Computed values

CsAgS3 (space group C2/c) | LDA | electron effective mass: 0.50 m_e
Kr (space group Fm-3m, cubic) | r²SCAN+D3(BJ) | onset of strong absorption (10 per μm): 8.714 eV | reflectance at 589 nm: 3.400 % | refractive index at 589 nm: 1.452 | extinction coefficient at 589 nm: 0.000 | refractive index at 193 nm: 1.564 | extinction coefficient at 193 nm: 0.000 [expt.: Kr (solid, Fm-3m): refractive index 1.346 (at 546.1 nm, solid at the triple point)]